Computed values

| Formula | Space group | Case | Method | Remark | Result | expt. |
|---|---|---|---|---|---|---|
| Ga4P3As | Cmc21 | neutral As-on-P antisite (site 1 of 2), 32-atom cell | EV93 | - | calculated widest gap near the Fermi level 1.551 eV; calculated gap between filled and empty levels 1.551 eV | GaP0.75As0.25 (alloy, F-43m): band gap 2.12 eV (300 K, indirect, single-crystal epitaxial film, optical measurement) |
| ScNbPt₂Sn₂ intermetallic | Pmn2₁ | neutral missing Sc atom, 24-atom supercell, elemental reference states | DFT (PBEsol) | - | formation energy 4.5 eV | - |
| S1 Se2 Te2 Zn5 | Cm | - | SOGGA | - | mean electron effective mass 0.09 m_e | - |
| orthorhombic ruthenium diboride | - | Pt-on-Ru substitution, substitution level 1/8 | DFT (PBEsol) | - | density of states within about 0.4 eV of the Fermi level 0.334 states/eV per atom | - |
| Cd2 Mg2 S3 Te1 | R3m | As-on-Te substitution, substitution level 1/4 | SOGGA | - | substitution energy 1.4 eV | - |
| lithium fluoride (LiF) | Fm3̄m | - | HSE06@PBE | - | calculated widest gap near the Fermi level 11.64 eV; calculated gap between filled and empty levels 11.64 eV | band gap 14.0 eV (rock-salt, approximate) |
| Ti₃Cr₅ intermetallic | Im3̄m | - | DFT-LDA | doubtful: the smearing may have much effect on the result | net magnetic moment 0.0 μB/atom | - |
| As3 In8 N5 | P3m1 | neutral missing N atom (site 1 of 5), 48-atom host supercell | PBEsol+D3(BJ) | - | density of states within about 0.4 eV of the Fermi level 0.158 states/eV per atom | - |
| Mn2CoAl | F-43m | Ag substituting for Mn (next to 4 Al and 4 Mn), 12.5% Ag | DFT (PBEsol) | doubtful: the moment doesn't fit the electron count, so bands are partly filled on this k-mesh | net spin moment of the cell 11.2 μB; largest spin moment on one atom 2.620 μB | - |
| Sb2 Te1 Y3 | P3̄m1 | (112̄0)-oriented surface, slab thickness = 8.6 Å | BLYP | - | density of states within about 0.2 eV of the Fermi level 0.527 states/eV per atom | - |
| zirconium antimonide (Zr₅Sb₄) | P6₃/mcm | Bi-on-Sb substitution (8-fold site), substitution level 1/16 | DFT (PBEsol) | - | substitution energy 1.0 eV | - |
| palladium silver telluride (Pd₂AgTe₄) | I4₁/amd | Cl-on-Te substitution, substitution level 1/16 | DFT (PBEsol) | - | density of states within about 0.4 eV of the Fermi level 0.542 states/eV per atom | - |
| barium nickel phosphide (BaNi₃P₂) | C2/m | - | r2SCAN+rVV10 | - | volume 16 Å³/atom | - |
| potassium lutetium oxide (KLuO₂) | P6₃/mmc | - | HSE06 hybrid DFT | - | calculated smallest direct gap 5.335 eV | - |
| Ca₃Mg₇Zn₂ intermetallic | C2/m | neutral missing Mg atom (6-fold site), 36-atom supercell, elemental reference states | r2SCAN meta-GGA | - | formation energy 1.1 eV | - |
| MoPt₂Cu intermetallic | P4/mmm | - | EAM (force field) | - | shear modulus (Hill average) 47.29 GPa; Young's modulus (Hill average) 131.3 GPa; elastic constant C11 297.1 GPa; elastic constant C12 122.3 GPa; elastic constant C13 179.5 GPa; elastic constant C33 207.4 GPa | - |